Calculated properties

With DFT (LDA), we obtain for monoclinic Rb₅TlC₂O₆F₂ in No. 6 (remark: doubtful: it includes the strain energy of another functional's geometry) a formation energy of -2.08 eV per atom.
With LAK, we obtain for rhombohedral BaCu₂Al in No. 166 a formation energy of -0.21 eV per atom.
Calculations on Sn2TeSe5S in Cm with SCAN (remark: doubtful: it includes the strain energy of another functional's geometry) yield a formation energy of -0.24 eV per atom.
With PET-OMat-S (machine-learned potential), we obtain for Cd2Mg3ZnTe6 in P1 a formation energy of -0.67 eV per atom.
With DFT-r2SCAN, we obtain for rhombohedral Sr₃VBiO₈ in No. 160 a formation energy of -2.48 eV per atom.
With DFT-r2SCAN, we obtain for orthorhombic CoNiAgAl in No. 25 a formation energy of 0.05 eV per atom.
Calculations on rhombohedral NaAlS₂ in No. 166 with RPA@r2SCAN yield a formation energy of -1.55 eV per atom.
With DFT-HSE06, we obtain for tetragonal SrNiGa₃ in No. 107 a formation energy of -0.44 eV per atom.
With PET-OMat-S (machine-learned potential), we obtain for Ti2SeS in Imma a formation energy of -1.19 eV per atom.
Calculations on CaZnCuGe2 in I-4m2 with LAK yield a formation energy of -0.33 eV per atom.
With DFT-r2SCAN, we obtain for tetragonal MgCrO₄ in No. 141 a formation energy of -2.15 eV per atom. Measurements on MgCrO4 (phase not stated) find a formation enthalpy of -318.3 kcal/mol.
Calculations on cubic Pd₂AuSn in No. 225 with DFT-PBEsol yield a formation energy of -0.41 eV per atom.
Calculations on rhombohedral In₂Al₂PAs₃ in No. 160 with DFT-r2SCAN yield a formation energy of -0.49 eV per atom.
Calculations on tetragonal NbW₂Mo₅ in No. 139 with MS-PBEl (remark: doubtful: it includes the strain energy of another functional's geometry) yield a formation energy of -0.06 eV per atom.
Calculations on orthorhombic Cs₂HgIBr₃ in No. 71 with DFT (LDA) yield a formation energy of -1.50 eV per atom.
Calculations on orthorhombic CoPt₂Cu in No. 47 with OFR2 yield a formation energy of -0.12 eV per atom.